Calculated properties

HfSnS2Se2 [P-3m1] was studied in DFT (LDA), where its hole mass (harmonic mean over directions) equals 0.296 m_e. brownmillerite Sr2In2O5 (under uniaxial strain of -0.5% in the [010] direction) was studied in DFT-r2SCAN (remark: doubtful), where its hole mass (harmonic mean over directions) equals 0.739 m_e. Within rVV10, C4F4S3 [P-1] (remark: doubtful) is found to have a hole mass (harmonic mean over directions) of 6.167 m_e. Within DFT-r2SCAN, BaLaCuS2Se [Cmcm] is found to have a hole mass (harmonic mean over directions) of 0.790 m_e. C22H25Br2NO2S2Pb [P-1] was studied in mTASK (remark: doubtful), where its hole mass (harmonic mean over directions) equals 4.498 m_e. C7H3F2As [P2_1/m] (at p = 4 GPa) was studied in HSE06+D3 (remark: doubtful), where its hole mass (harmonic mean over directions) equals 1.895 m_e. Mg4Ge3Se5Te2 [R3m] was studied in SCAN, where its hole mass (harmonic mean over directions) equals 0.608 m_e. KAuCdS2 [P2/c] (under uniaxial strain of +1% in the [100] direction, other dimensions fixed) was studied in DFT-r2SCAN, where its hole mass (harmonic mean over directions) equals 0.967 m_e, its energy relative to the unstrained cell equals 0.171 meV/atom and its uniaxial stress, positive in tension equals 0.357 GPa. Within DFT-r2SCAN, Al5InP2As4 [P3m1] is found to have a hole mass (harmonic mean over directions) of 0.313 m_e and a median energy of the optical transitions of 4.841 eV. Within rVV10, C8H2F4O4 [C2/m] (at 4.5 GPa) is found to have a hole mass (harmonic mean over directions) of 3.781 m_e. Within DFT-r2SCAN, BaCa5O6 [C2/m] (remark: doubtful) is found to have a hole mass (harmonic mean over directions) of 1.288 m_e. Within DFT (LDA), Sr2SiO4 [I4/mmm] is found to have a hole mass (harmonic mean over directions) of 1.148 m_e, a shear modulus (Hill average) of 94.02 GPa, a Young's modulus (Hill average) of 234.4 GPa, an elastic constant C11 of 255.0 GPa and an elastic constant C12 of 101.7 GPa. Within r2SCAN+D3(BJ), C11H17NS3 [P1] (remark: doubtful) is found to have a hole mass (harmonic mean over directions) of 4.432 m_e. MgAl2O4 spinel [Fd-3m] was studied in DFT-r2SCAN, where its hole mass (harmonic mean over directions) equals 2.668 m_e. Within DFT-r2SCAN, Rb2TeBr2Cl2I2 [C2/m] (under uniaxial strain of -4.5% in the [010] direction) is found to have a hole mass (harmonic mean over directions) of 1.245 m_e, an energy relative to the unstrained cell of 2.667 meV/atom and a uniaxial stress, positive in tension of -0.436 GPa. Within DFT-PBEsol, BaCaGeS4 [P2_1/m] (under uniaxial strain of -1% in the [100] direction) is found to have a hole mass (harmonic mean over directions) of 0.636 m_e, an energy relative to the unstrained cell of 0.459 meV/atom and a uniaxial stress, positive in tension of -0.508 GPa.